Calculated properties

[rev-vdW-DF2//r²SCAN+rVV10] W(110) surface, no adsorbates or surface termination groups, reaction NMe2* + H* → HNMe2 (ligand's removal by adsorbed hydrogen; following HNMe2 → NMe2* + H*), in-plane supercell area 1.13 nm² (remark: not checked against measurements): reaction energy to the separated products = 2.15 eV
[r²SCAN+rVV10] bare ZrO2(001) (monoclinic, rearranged, 5.6 HCl adsorbed per nm²), 1.07 nm² slab cell (remark: a rebuilt layer, which a real surface needn't reach): modification-induced vacuum level shift, measured against the potential deep inside the slab = 0.24 eV
[PBEsol] Cu2Al3 [P-3m1], randomly located copper vacancy defects (V_Cu), c = 6.0/100 per lattice site, or 15% relative to Cu sites only: N(E_F) = 0.25 states/(eV atom)
[r²SCAN ΔSCF on HSE06 geometries] amorphous SiO2 with an amorphous Al2O3 overlayer, O atom (bonded to 2 Si at 1.60 to 1.64 Å with an angle of 123°; 2.7 Å from the defect's centre; 2.3 Å into the amorphous SiO2 from the interface) at interstitial H (charge -1; 4.5 Å into the amorphous SiO2 from the interface) in a stack (remark: atoms' shifts narrowly missed their lab check; one small model of the interface): ΔE_B(O 1s) relative to the same atom in the defect-free system = -0.90 eV
[rev-vdW-DF2//r²SCAN+rVV10] Cl/Pd(100) with 19.8 Cl atoms nm⁻² adsorbed on the originally clean surface, reaction HCl(g) → Cl(surface) + 1/2 H2(g), 1.21 nm² slab cell (remark: r2SCAN+rVV10 missed its lab check; a rebuilt layer, which a real surface needn't reach; its electronic state is in doubt; r2SCAN+rVV10's magnetism here may be an artefact): integral reaction energy at this coverage, averaged from zero coverage = -0.24 eV
[LC-ωPBE-D3(BJ)/SMD//B3LYP-D4] aqueous-phase hydrolysis of the Si-O linkage by H3O⁺ in the Si(OSiH3)(OH)2-OSiH3 cluster representing SiO2, 1 M etchant, no further explicit water, associative path (remark: this method missed its lab check; with so few waters the separated reactants lie too high, so the etchant seems too reactive): relative Gibbs energy of the pre-reactive complex (25 °C, separated reactants as zero) = -3.1 kJ/mol, G(TS1) − G(separated reactants) for Si–O formation at 25 °C = 77.5 kJ/mol, ΔG of the adduct intermediate with respect to the separate reactants at 25 °C = 51.1 kJ/mol, ΔG_TS2 relative to the free reactants (Si-O breaking, T = 25 °C) = 65.9 kJ/mol, G(product complex) − G(separated reactants) at 25 °C = 34.0 kJ/mol
[rev-vdW-DF2] reaction Ir(C2H4)(Cp)* → Ir(Cp)* + C2H4* on Ir(100) (remark: close to its periodic image, so may depend on the cell's size): breaking Ir-C bond distance at the TS = 2.80 Å, abs(ν_imag) at the TS, rigid slab = 194 cm-1, Q_ads^TS (Bader, net) = -0.46 e, ZPE difference between transition state and initial state = -0.12 eV
[r²SCAN+rVV10] amorphous SiO2 with 4.1 F per nm², etch step (*O)SiF3 + *Si-F → *O-*Si + SiF4(g), where the two that stay were already bonded before the step (SiF4 leaving, with a neighbour's F; once the site has reacted with 1 HF), at the Si that starts bonded to F at 1.56, F at 1.57, F at 1.57 and O at 1.61 Å, whose 1.61 Å bond breaks, 1.45 nm² cell (remark: one patch of a glass that a learned potential made; one site of one small amorphous model; the surface is metastable, as it has a lower form): Δμ_⊥ per cell (outward positive, post-step minus pre-step surface, any gas product gone) = 0.16 e Å
[r²SCAN+rVV10 with HSE06 band edges] ordered GeSe0.25S0.75 [P-1], platinum interstitial, alloy with ordered site occupancies (remark: a lower state may be missing; such peaks were too low in GaN): PL peak position for radiative electron capture by the +2 charge state = 0.46 eV
[rev-vdW-DF2] Si/Ti-terminated Ti5Si3(0001) with adsorbed H2O (remark: this method missed its lab check; the program warned about an electronic state): ΔE_ads (negative for stable adsorption) = -0.91 eV
[binary-encounter-Bethe (BEB) theory on G0W0 levels//ωB97X-D3(BJ)] gaseous SiH2FBr, name: bromofluorosilane (remark: this method missed its lab check): peak total electron-impact ionisation cross-section = 8.53 Å²
[HSE06-D3(BJ)//r²SCAN+rVV10] 4H-SiC(0001):OH, one OH group per outermost Si, reaction O-H* + InMe3 → O-InMe2* + CH4 (first ligand exchange), A_cell = 0.98 nm² (remark: not checked against measurements; on the hexagonally stacked one of this polytype's two terraces): E_ads before reaction (negative = bound) = -0.72 eV, final-state energy with the by-product desorbed, referenced to the isolated reactants = -1.68 eV, energy of the adsorbed products relative to the separated reactants, prior to desorption = -1.87 eV, desorption energy of the gas-phase product = 0.18 eV